DFT results

ALD surface step MoCl5* + Al* → MoCl4* + AlCl* on Mo(110) with 14.3 nm⁻² of preadsorbed Al, slab cell with a surface area of 1.12 nm²
functional: rev-vdW-DF2
remark: a lower path, on which other bonds change too, may exist
molybdenum-chlorine distance in the activated complex (bond being broken): 3.28 Å
forming Cl-Al bond distance at the TS: 3.06 Å
magnitude of the TS imaginary frequency with the slab atoms held fixed: 85 1/cm
net Bader charge of the adsorbate at the transition state: -2.97 e
E_ZPE(TS) − E_ZPE(IS): -0.03 eV

surface decomposition of MoCl2* to MoCl* + Cl* on the Si termination of Mo5Si3(110)
functional: rev-vdW-DF2
remark: the barrier may be too low, as DFT didn't follow the whole path
molybdenum-chlorine distance in the activated complex (bond being broken): 3.25 Å
magnitude of the TS imaginary frequency with the slab atoms held fixed: 108 1/cm
net Bader charge of the adsorbate at the transition state: -0.52 e
E_ZPE(TS) − E_ZPE(IS): -0.02 eV

MoCl5(ads) → MoCl4(ads) + Cl(ads) on MoSi2(112) (tetragonal, Si termination, I precoverage 5.6 nm⁻²), slab cell with a surface area of 1.24 nm²
functional: rev-vdW-DF2
remark: the surface itself rearranges; the layer rearranges into a higher form than its reference, and a lower one may exist; the search may have missed a lower arrangement of the layer
molybdenum-chlorine distance in the activated complex (bond being broken): 3.80 Å
magnitude of the TS imaginary frequency with the slab atoms held fixed: 17 1/cm
net Bader charge of the adsorbate at the transition state: -0.83 e
E_ZPE(TS) − E_ZPE(IS): 0.00 eV